Computed values

## TaSi<sub>2</sub> (P3<sub>2</sub>12)
SCAN results
density of states N(E) averaged over approximately E<sub>F</sub> ± 0.4 eV: 0.290 states/eV per atom

## AuTeSe (P2/c), neutral antisite gold on the selenium sublattice (Au<sub>Se</sub>), cell size N<sub>atoms</sub> = 24
HSE06 results
density of states N(E) averaged over approximately E<sub>F</sub> ± 0.4 eV: 0.208 states/eV per atom

## La<sub>5</sub>Rh<sub>2</sub>Ge (Fmmm), arsenic on the germanium site (As<sub>Ge</sub>), site fraction 1/4
r²SCAN+SOC results
density of states N(E) averaged over approximately E<sub>F</sub> ± 0.4 eV: 0.842 states/eV per atom

## Y<sub>6</sub>BiO<sub>12</sub> (R-3), sulfur on the oxygen site (S<sub>O</sub>) (3-fold site), 8.33% S-doped
r2SCAN results
density of states N(E) averaged over approximately E<sub>F</sub> ± 0.4 eV: 0.447 states/eV per atom

## LuCo<sub>3</sub>B<sub>2</sub> (P6/mmm), scandium on the lutetium site (Sc<sub>Lu</sub>), site fraction 1/6
r2SCAN results
density of states N(E) averaged over approximately E<sub>F</sub> ± 0.4 eV: 0.558 states/eV per atom

## In2AlSb3 (Pmmn)
SOGGA results
density of states N(E) averaged over approximately E<sub>F</sub> ± 0.4 eV: 0.351 states/eV per atom

## TiWMo2Se4Te4 (Cm)
r²SCAN+D3(BJ) results
density of states N(E) averaged over approximately E<sub>F</sub> ± 0.4 eV: 0.349 states/eV per atom
E<sub>mix</sub> (ref. WMoSe<sub>2</sub>Te<sub>2</sub> and TiMoSe<sub>2</sub>Te<sub>2</sub>, both C2/m): 0.905 meV/atom

## Ni<sub>4</sub>Cu<sub>3</sub>Al<sub>7</sub> (Amm2), zinc on the nickel site (Zn<sub>Ni</sub>) (site 3 of 4), 12.5% Zn-doped
LDA results
density of states N(E) averaged over approximately E<sub>F</sub> ± 0.4 eV: 0.285 states/eV per atom

## PdZn<sub>3</sub> (C2/m), neutral palladium vacancy (V<sub>Pd</sub>), cell size N<sub>atoms</sub> = 32
PBEsol results
density of states N(E) averaged over approximately E<sub>F</sub> ± 0.4 eV: 0.297 states/eV per atom

## NbN (Pm-3m)
SOGGA results
density of states N(E) averaged over approximately E<sub>F</sub> ± 0.4 eV: 0.705 states/eV per atom

## D022 VPt<sub>3</sub> (I4/mmm), nickel on the platinum site (Ni<sub>Pt</sub>) (site 1 of 2), site fraction 1/24
r²SCAN+rVV10 results
remark: doubtful
density of states N(E) averaged over approximately E<sub>F</sub> ± 0.4 eV: 0.838 states/eV per atom
near-E<sub>F</sub> spin polarization: 39.24 %
net spin magnetisation per cell: 7.468 Bohr magnetons
max. atomic spin moment m<sub>s</sub>: 1.417 Bohr magnetons

## Zr<sub>3</sub>ZnN (Cmcm), neutral zirconium vacancy (V<sub>Zr</sub>) (14-fold site), cell size N<sub>atoms</sub> = 30
HISS results
density of states N(E) averaged over approximately E<sub>F</sub> ± 0.4 eV: 0.498 states/eV per atom

## V<sub>6</sub>IrAl (Pm-3), neutral iridium vacancy (Vac<sub>Ir</sub>), cell size N<sub>atoms</sub> = 32
HSE06 results
density of states N(E) averaged over approximately E<sub>F</sub> ± 0.4 eV: 0.749 states/eV per atom

## Ti<sub>3</sub>Cu<sub>2</sub>O (P4<sub>1</sub>32)
HSE06 results
density of states N(E) averaged over approximately E<sub>F</sub> ± 0.4 eV: 0.699 states/eV per atom

## TiMo<sub>3</sub>Se<sub>8</sub> (Pmm2), neutral selenium vacancy (V<sub>Se</sub>) (site 3 of 4), cell size N<sub>atoms</sub> = 48
r2SCAN results
density of states N(E) averaged over approximately E<sub>F</sub> ± 0.4 eV: 0.353 states/eV per atom

## Ga<sub>5</sub>NAs<sub>4</sub> (Imm2), neutral gallium vacancy (V<sub>Ga</sub>) (next to 2 N), cell size N<sub>atoms</sub> = 30
HSE06 results
density of states N(E) averaged over approximately E<sub>F</sub> ± 0.4 eV: 0.196 states/eV per atom